Simulation summary

HfS2 (P-3m1) with V on 4.17% of the Hf sites (6.2×10²⁰ cm⁻³) (bulk layered crystal, periodic array of neutral dopants, at the undoped r2SCAN+rVV10 lattice, no spin-orbit coupling) was studied in TASK on r²SCAN+rVV10 geometries (remark: not checked against measurements), where its mean energy of the majority-spin V d level in the conduction band (above the valence band edge) equals 2.47 eV, its bottom of the majority-spin V d level in the conduction band (above the valence band edge) equals 2.34 eV, its top of the majority-spin V d level in the conduction band (above the valence band edge) equals 2.54 eV, its filling of the majority-spin V d level in the conduction band equals 0.0 % and its share on V of the majority-spin V d level in the conduction band equals 38 %.